Calculated properties

With LDA, we obtain for alpha-SnSe (applied [001]–[100] shear of +2.25%) a mean electron effective mass of 0.14 electron masses.
Calculations on InGaN2 (R-3m) with GGA-PBEsol yield a mean electron effective mass of 0.27 electron masses.
Calculations on trigonal SnSi5C6 (P3m1) (-2.4% isotropic strain within the (0001) plane) with GLLB-SC yield a mean electron effective mass of 0.61 electron masses.
With GGA-PBEsol, we obtain for orthorhombic InGaAlP3 (Imm2) (remark: doubtful) a mean electron effective mass of 0.17 electron masses.
With PBE+D3, we obtain for cubic Ca3AsCl3 (Pm-3m) a mean electron effective mass of 0.44 electron masses.
Calculations on Ge5Si (Imm2) (-0.75% biaxial strain in the (001) plane) with r²SCAN (remark: doubtful) yield a mean electron effective mass of 0.13 electron masses.
Calculations on YLuF6 (P2/m) with GGA-PBE yield a mean electron effective mass of 0.54 electron masses.
Calculations on tetragonal TiGeO4 (P-421m) (with the lattice vectors of SnGeO4) with r²SCAN yield a mean electron effective mass of 1.71 electron masses.
Calculations on CsRbBi2F8 (P2/m) (+1% biaxial strain in the (010) plane, other dimensions held) with GGA-PBEsol (remark: doubtful) yield a mean electron effective mass of 1.23 electron masses.
Calculations on monoclinic Li5SbO5 (C2/m) (uniaxially strained by +3% along [001]) with GGA-PBEsol yield a mean electron effective mass of 0.53 electron masses.
Calculations on monoclinic ordered MgSe0.4Te0.6 (Cm) with GGA-PBE yield a mean electron effective mass of 0.18 electron masses.
With GGA-PBEsol, we obtain for ScAlN2 (Pm) a mean electron effective mass of 0.33 electron masses.
Calculations on tetragonal ZnGeO2 (P4/nmm) with rVV10 yield a mean electron effective mass of 0.51 electron masses.
With r²SCAN, we obtain for cubic perovskite CsCdF3 (Pm-3m) (+3% biaxial strain in the (111) plane) a mean electron effective mass of 0.42 electron masses.
With r²SCAN, we obtain for trigonal GaBiO4 (P3121) (+3% biaxial strain in (0001), no Poisson relaxation) a mean electron effective mass of 0.47 electron masses.
Calculations on B4N3P (Cm) (+3.6% shear strain between [010] and [100]) with GGA-PBEsol yield a mean electron effective mass of 0.43 electron masses.